First-principles data

[r²SCAN+U] CsLuMnO3 (Cmcm, No. 63): nearest-neighbour bond length d(Mn–O) = 1.95 Å, nearest-neighbour bond length d(Lu–O) = 2.26 Å, nearest-neighbour bond length d(Cs–O) = 2.96 Å
[r2SCAN] LaAgAl6 (P4/mmm, No. 123): bulk modulus B0 = 78 GPa
[HSE06] Cs2TaCl4F2 (C2/m): computed direct gap Eg^dir = 2.47 eV
[r2SCAN] Ru2AlP (Cmcm, No. 63): Ru 4d partial density of states at the Fermi level per eV per Ru atom = 0.36, Al 3p partial density of states at the Fermi level per eV per Al atom = 0.052, P 3p partial density of states at the Fermi level per eV per P atom = 0.17
[r2SCAN] TiNiSi-type MnNiSi: principal EFG component Vzz at the Mn site = -2.03 ×10²¹ V/m², Mn quadrupolar asymmetry parameter ηQ = 0.19, absolute value of eQV_zz/h at the manganese nucleus = 16.2 MHz, highest pure quadrupole resonance frequency of manganese = 4.83 MHz, principal EFG component Vzz at the Ni site = 0.95 ×10²¹ V/m², Ni quadrupolar asymmetry parameter ηQ = 0.59
[r²SCAN+rVV10] TlZnInS3 (P21/m): effective mass of conduction electrons along a direction inclined 5° to the reciprocal lattice vector a* = 0.29 m0, electron effective mass me* along the b direction = 0.48 m0, me* at 5° from c = 1.8 m0
[r2SCAN] Y2Ga3Ge (Pmm2): Y 4d partial density of states at the Fermi level per eV per Y atom = 0.58, Ga 4s partial density of states at the Fermi level per eV per Ga atom = 0.012, Ga 4p partial density of states at the Fermi level per eV per Ga atom = 0.13, Ge 4s partial density of states at the Fermi level per eV per Ge atom = 0.011, Ge 4p partial density of states at the Fermi level per eV per Ge atom = 0.099
[r2SCAN] Cu2RuCl6 (R-3, No. 148): avg. spin mag. moment per Ru (own + induced) = 1.99 Bohr magnetons